Calculated properties

We ran transition-state theory on optB88-vdW//r2SCAN+rVV10 on the reaction WCl4* + H2 → WHCl3* + HCl on amorphous SiO2 with 4.1 OH/nm², functionalized by O-H* + WCl5 → O-WCl4* + HCl (1.45 nm² supercell, gas pressure 10 Pa) (remark: not checked against measurements; one patch of a glass that a learned potential made; the precursor's own reaction is doubtful; the saddle may be that of another motion; the slab has a lower form) and found that its Arrhenius activation energy of the reaction from the adsorbed state (250 °C) is 0.96 eV, its log10 of the rate constant of the reaction from the adsorbed state in s⁻¹ (250 °C) is 2.2, its log10 of the reverse rate constant in s⁻¹ (250 °C) is 13.0 and its log10 of the reaction probability per collision (250 °C) is -12.5.

When the reaction C4H4N* + H2 → pyrrole + H* at a full inhibitor layer of pyrrole (bound by pyrrole → C4H4N* + ½ H2; 4.7 per nm²) on clean tungsten (110) surface (1.48 nm² supercell, gas pressure 10 Pa) is calculated with transition-state theory on r2SCAN+rVV10 (remark: this method missed its lab check on layers' densities and losses; a barrierless path may exist; a lower path may exist; the saddle may be that of another motion), the Arrhenius activation energy of the reaction from the adsorbed state (250 °C) is 1.07 eV, the log10 of the prefactor of the reaction from the adsorbed state in s⁻¹ (250 °C) is 13.8, the log10 of the rate constant of the reaction from the adsorbed state in s⁻¹ (250 °C) is 3.5, the log10 of the reverse rate constant in s⁻¹ (250 °C) is -6.1 and the log10 of the reaction probability per collision (250 °C) is -10.1.

When the reaction O-H* + ZnEt2 → O-ZnEt* + C2H6 (ZnEt2 = diethylzinc) at a full inhibitor layer of aniline (bound by aniline + OH* → C6H6N* + H2O; 4.5 per nm²) on amorphous Al2O3 with 7.2 OH/nm² (1.11 nm² supercell, gas pressure 10 Pa) is calculated with transition-state theory on rev-vdW-DF2//r2SCAN+rVV10 (remark: not checked against measurements; one patch of a glass that a learned potential made; the slab has a lower form; with estimated vibrations), the Arrhenius activation energy of the reaction from the adsorbed state (250 °C) is 2.03 eV, the log10 of the rate constant of the reaction from the adsorbed state in s⁻¹ (250 °C) is -7.8, the log10 of the reverse rate constant in s⁻¹ (250 °C) is -12.1 and the log10 of the reaction probability per collision (250 °C) is -22.1.

We ran transition-state theory on optB88-vdW//r2SCAN+rVV10 on the reaction Hf(NMe2)4 → C8H23HfN4* + H* (by C-H scission; Hf(NMe2)4 = tetrakis(dimethylamido)hafnium) at a full inhibitor layer of diethyl disulfide (bound by Et2S2 → 2 C2H5S*; 2.5 per nm²) on clean ruthenium (0001) surface (1.57 nm² supercell, gas pressure 10 Pa) (remark: not checked against measurements; the inhibitors move aside, over an unknown barrier; with estimated vibrations) and found that its Arrhenius activation energy of the reaction from the adsorbed state (250 °C) is 1.03 eV, its log10 of the rate constant of the reaction from the adsorbed state in s⁻¹ (250 °C) is -1.3, its log10 of the reverse rate constant in s⁻¹ (250 °C) is 11.0 and its log10 of the reaction probability per collision (250 °C) is -13.0.

We ran transition-state theory on ωB97M-V//r2SCAN+rVV10 on the reaction O-H* + HfCp(OMe)3 → O-Hf(OMe)3* + CpH (HfCp(OMe)3 = (cyclopentadienyl)trimethoxohafnium) at a full inhibitor layer of (dimethylamino)trimethylsilane (bound by SiMe3(NMe2) + H* → SiC3H9* + C2H7N; 2.5 per nm²), less one molecule per cell, on amorphous HfO2 with 6.7 OH/nm² (1.19 nm² supercell, gas pressure 10 Pa) (remark: not checked against measurements; one patch of a glass that a learned potential made; with estimated vibrations) and found that its Arrhenius activation energy of the reaction from the adsorbed state (250 °C) is 0.99 eV, its log10 of the rate constant of the reaction from the adsorbed state in s⁻¹ (250 °C) is 2.5, its log10 of the reverse rate constant in s⁻¹ (250 °C) is -4.5 and its log10 of the reaction probability per collision (250 °C) is -4.1.

When the reaction [C4H9S]* + Si(NCO)4 → NCO* + [C4H9S]Si(NCO)3 at a full inhibitor layer of butanethiol (bound by BuSH → C4H9S* + ½ H2; 6.1 per nm²) on clean copper (111) surface (1.48 nm² supercell, gas pressure 10 Pa) is calculated with transition-state theory on optB88-vdW//r2SCAN+rVV10 (remark: not checked against measurements; a surface atom is drawn up, over an unknown barrier; an inhibitor lifts off the surface, over an unknown barrier; from a constrained structure, not a true saddle; with estimated vibrations), the Arrhenius activation energy of the reaction from the adsorbed state (250 °C) is 3.83 eV, the log10 of the rate constant of the reaction from the adsorbed state in s⁻¹ (250 °C) is -25.1 and the log10 of the reaction probability per collision (250 °C) is -38.6.

We ran transition-state theory on rev-vdW-DF2//r2SCAN+rVV10 on the reaction Si-H* + MoO2(acac)2 → Si-(MoO2(acac)2·H)* (MoO2(acac)2 = bis(acetylacetonato)dioxomolybdenum) on Si(100)-(2×1):H with one H per dimer atom (2.36 nm² supercell, gas pressure 10 Pa) (remark: this method missed its lab check on sticking probabilities; a spin crossing wasn't calculated; the path was followed in a higher electronic state) and found that its Arrhenius activation energy of the reaction from the adsorbed state (250 °C) is 0.88 eV, its log10 of the rate constant of the reaction from the adsorbed state in s⁻¹ (250 °C) is 3.3, its log10 of the reverse rate constant in s⁻¹ (250 °C) is 0.2 and its log10 of the reaction probability per collision (250 °C) is -8.6.

When the reaction Mo(cht)(CO)3 → Mo(cht)(CO)2* + CO* (Mo(cht)(CO)3 = tricarbonyl(cycloheptatriene)molybdenum) at a full inhibitor layer of acetylacetone (enol) (bound by Hacac → C5H7O2* + ½ H2; 3.4 per nm²) on bare (100) face of TiN (1.78 nm² supercell, gas pressure 10 Pa) is calculated with transition-state theory on r2SCAN+rVV10 (remark: not checked against measurements; from a constrained structure, not a true saddle; its electronic state is in doubt; with estimated vibrations), the Arrhenius activation energy of the reaction from the adsorbed state (250 °C) is 4.14 eV, the log10 of the prefactor of the reaction from the adsorbed state in s⁻¹ (250 °C) is 10.8 and the log10 of the rate constant of the reaction from the adsorbed state in s⁻¹ (250 °C) is -29.1.